Computed values

| Crystal | Space group | Method | Result |
|---|---|---|---|
| monoclinic C$_9$H$_{13}$ClN$_2$O$_6$ | P2$_1$ | r2SCAN + SOC | valence spin splitting 0.00 meV; conduction spin splitting 0.00 meV |
| orthorhombic Ba4 Sb4 Se11 | Pnnm | r2SCAN + SOC | valence spin splitting 0.00 meV; valence spin splitting coefficient α 0.00 eV Å; conduction spin splitting 0.00 meV; conduction spin splitting coefficient α 0.00 eV Å |
| trigonal Cd2 H8 K1 Rb3 | P$\bar{3}$m1 | r2SCAN + SOC | valence spin splitting 0.00 meV; valence spin splitting coefficient α 0.00 eV Å; conduction spin splitting 0.00 meV; conduction spin splitting coefficient α 0.00 eV Å |
| hexagonal Au1 C2 Li1 | P$\bar{6}$m2 | r2SCAN + SOC | valence spin splitting 0.00 meV; conduction spin splitting 0.00 meV |
| triclinic C$_{13}$H$_{20}$Br$_2$O$_5$ | P1 | r2SCAN + SOC | valence spin splitting 3 meV; conduction spin splitting 0.00 meV |
| triclinic Be1 O5 Se2 | P$\bar{1}$ | r2SCAN + SOC | valence spin splitting 0.00 meV; valence spin splitting coefficient α 0.00 eV Å; conduction spin splitting 0.00 meV; conduction spin splitting coefficient α 0.00 eV Å |
| rhombohedral Cl2 Se1 Sr2 | R$\bar{3}$m | r2SCAN + SOC | valence spin splitting 0.00 meV; valence spin splitting coefficient α 0.00 eV Å; conduction spin splitting 0.00 meV; conduction spin splitting coefficient α 0.00 eV Å |
| monoclinic Na3 Rb1 Sn2 Zn2 | Pm | r2SCAN + SOC | valence spin splitting 14 meV; conduction spin splitting 13 meV |
| Cs2AgLaBr6 | Fm-3m | r2SCAN + SOC | valence spin splitting 0.00 meV; valence spin splitting coefficient α 0.00 eV Å; conduction spin splitting 0.00 meV; conduction spin splitting coefficient α 0.00 eV Å |
| tetragonal Br1 Ca1 Cs1 I2 | P4/mmm | r2SCAN + SOC | valence spin splitting 0.00 meV; valence spin splitting coefficient α 0.00 eV Å; conduction spin splitting 0.00 meV; conduction spin splitting coefficient α 0.00 eV Å |
| orthorhombic B2 Ca1 Se6 | Cmce | r2SCAN + SOC | valence spin splitting 0.00 meV; valence spin splitting coefficient α 0.00 eV Å; conduction spin splitting 0.00 meV; conduction spin splitting coefficient α 0.00 eV Å |
| triclinic S4 Sb1 Tl3 | P$\bar{1}$ | r2SCAN + SOC | valence spin splitting 0.00 meV; valence spin splitting coefficient α 0.00 eV Å; conduction spin splitting 0.00 meV; conduction spin splitting coefficient α 0.00 eV Å |
| tetragonal Ba2 Cl2 F1 H1 | P4/nmm | r2SCAN + SOC | valence spin splitting 0.00 meV; valence spin splitting coefficient α 0.00 eV Å; conduction spin splitting 0.00 meV; conduction spin splitting coefficient α 0.00 eV Å |
| triclinic C$_{17}$H$_{14}$Cl$_2$O$_4$ | P$\bar{1}$ | r2SCAN + SOC | valence spin splitting 0.00 meV; valence spin splitting coefficient α 0.00 eV Å; conduction spin splitting 0.00 meV; conduction spin splitting coefficient α 0.00 eV Å |
| trigonal Be1 Cl6 Sb1 Tl1 | P3 | r2SCAN + SOC | valence spin splitting 17 meV; valence spin splitting coefficient α 0.06 eV Å; conduction spin splitting 280 meV |
| triclinic C$_4$H$_{17}$N$_8$O$_4$PS$_2$ | P$\bar{1}$ | r2SCAN + SOC | valence spin splitting 0.00 meV; valence spin splitting coefficient α 0.00 eV Å; conduction spin splitting 0.00 meV; conduction spin splitting coefficient α 0.00 eV Å |
| CaHg2TeO6 | R-3 | r2SCAN + SOC | valence spin splitting 0.00 meV; valence spin splitting coefficient α 0.00 eV Å; conduction spin splitting 0.00 meV; conduction spin splitting coefficient α 0.00 eV Å |
| monoclinic C$_{14}$H$_8$S$_2$ | P2$_1$/c | r2SCAN + SOC | valence spin splitting 0.00 meV; valence spin splitting coefficient α 0.00 eV Å; conduction spin splitting 0.00 meV; conduction spin splitting coefficient α 0.00 eV Å |
| triclinic Br3 Rb1 Se1 | P1 | r2SCAN + SOC | valence spin splitting 8 meV; valence spin splitting coefficient α 0.08 eV Å; conduction spin splitting 78 meV |
| NaBa2AgH6 | Fm-3m | r2SCAN + SOC | valence spin splitting 0.00 meV; valence spin splitting coefficient α 0.00 eV Å; conduction spin splitting 0.00 meV; conduction spin splitting coefficient α 0.00 eV Å |
| CsLiThTe3 | Cmcm | r2SCAN + SOC | valence spin splitting 0.00 meV; valence spin splitting coefficient α 0.00 eV Å; conduction spin splitting 0.00 meV; conduction spin splitting coefficient α 0.00 eV Å |
| monoclinic Al1 Cl3 N1 S1 | P2$_1$/c | r2SCAN + SOC | valence spin splitting 0.00 meV; valence spin splitting coefficient α 0.00 eV Å; conduction spin splitting 0.00 meV; conduction spin splitting coefficient α 0.00 eV Å |
| trigonal barium metavanadate (BaV$_2$O$_6$) | P$\bar{3}$1m | r2SCAN + SOC | valence spin splitting 0.00 meV; valence spin splitting coefficient α 0.00 eV Å; conduction spin splitting 0.00 meV; conduction spin splitting coefficient α 0.00 eV Å |
| C10H10O4 | P-1 | r2SCAN + SOC | valence spin splitting 0.00 meV; valence spin splitting coefficient α 0.00 eV Å; conduction spin splitting 0.00 meV; conduction spin splitting coefficient α 0.00 eV Å |